Simulation summary

ωB97M-V//ωB97X-D3(BJ) gives the removal of AsH3 from gaseous InCl2(AsH3) to leave InCl2 (remark: not checked against measurements) a bond strength (BDE, 0 K) of 0.35 eV.
ωB97M-V//ωB97X-D3(BJ) predicts that the unimolecular decomposition of IrFCl2(g) to IrFCl(g) and Cl(g) (remark: not checked against measurements) has a bond strength (BDE, 0 K) of 2.42 eV.
PBE0-D3(BJ)//ωB97X-D3(BJ) gives the gas-phase dissociation MoCpF2 → MoCpF + F (remark: not checked against measurements; a ground state's spin is unsure) a bond strength (BDE, 0 K) of 4.74 eV.
PBE0-D3(BJ)//ωB97X-D3(BJ) predicts that the gas-phase dissociation Si(NMe2)3(OH) → Si(NMe2)3 + OH (remark: not checked against measurements) has a bond strength (BDE, 0 K) of 5.47 eV.
CCSD(T)//ωB97X-D3(BJ) gives the unimolecular decomposition of CFCl2Br(g) to CCl2Br(g) and F(g) (remark: not checked against measurements) a bond strength (BDE, 0 K) of 4.47 eV.
PBE0-D3(BJ)//ωB97X-D3(BJ) predicts that the gas-phase dissociation RhMe(CO)3 → Rh(CO)3 + CH3 (remark: not checked against measurements) has a bond strength (BDE, 0 K) of 2.31 eV.
CCSD(T)//ωB97X-D3(BJ) gives the gas-phase dissociation AlH2(NH2) → AlH(NH2) + H (remark: not checked against measurements) a bond strength (BDE, 0 K) of 3.66 eV.
CCSD(T)//ωB97X-D3(BJ) predicts that the unimolecular decomposition of CFBr2(g) to CBr2(g) and F(g) (remark: not checked against measurements) has a bond strength (BDE, 0 K) of 4.12 eV.